DFT (r2SCAN) run on orthorhombic Fe2CoNi5 intermetallic in Pbam finished: electric field gradient V_zz at Fe = 0.63 ×10²¹ V/m², Fe quadrupolar asymmetry parameter η_Q = 0.07, electric field gradient V_zz at Co = -0.82 ×10²¹ V/m², Co quadrupolar asymmetry parameter η_Q = 0.02, Co quadrupolar coupling magnitude = 8.37 MHz, highest Co NQR frequency = 1.79 MHz
DFT (r2SCAN) run on orthorhombic calcium zinc neptunium oxide (CaZnNp2O8) in Cmmm finished: electron effective mass for density of states calculations = 5.4 m₀, N_c at 300 K = 3.2e+20 cm^-3, ΔE to next CB (same spin) = 0.00 eV, effective hole mass = 32 m₀, m_h* (DOS) = 16 m₀, 300 K effective density of valence-band states N_V = 1.6e+21 cm^-3
DFT (r2SCAN) run on trigonal LaPdPt2Ga2 intermetallic in P-3m1 finished: ε′(633 nm) = -4.6, imaginary relative permittivity (2nk) at 633 nm = 17
DFT (r2SCAN) run on cubic calcium cobalt antimonide (CaCo4Sb12) in Im-3 finished: Co 3d PDOS per atom integrated over occupied states = 8.0, mean energy of the filled cobalt 3d states measured from the Fermi level = -2.19 eV, Sb 5s PDOS per atom integrated over occupied states = 1.7, mean energy of the filled antimony 5s states measured from the Fermi level = -9.81 eV, Sb 5p PDOS per atom integrated over occupied states = 3.4, mean energy of the filled antimony 5p states measured from the Fermi level = -3.69 eV
r2SCAN+rVV10 run on monoclinic C8H20I4N2O2Pb in C2/c finished: energy above the hull (EAH) = 132 meV per atom, energy of cohesion = 3.92 eV atom⁻¹, density = 3.18 g/cm3, formation enthalpy with spin-orbit coupling = -0.324 eV atom⁻¹
DFT (r2SCAN) run on monoclinic Ca2Ni2Zn intermetallic in C2/c finished: reflectance trough wavelength = 400 nm, reflectivity at the dip wavelength = 50 %
r2SCAN+U run on NiSc2SnO6 in R3 finished: electron effective mass for density of states calculations = 0.54 m₀, N_c at 300 K = 9.8e+18 cm^-3, ΔE to next CB (same spin) = 0.46 eV, effective hole mass = 9.5 m₀, m_h* (DOS) = 18 m₀, 300 K effective density of valence-band states N_V = 1.9e+21 cm^-3
DFT (r2SCAN) run on hexagonal Fe6BP2 in P-62m finished: ΔH_f = -0.3 eV atom⁻¹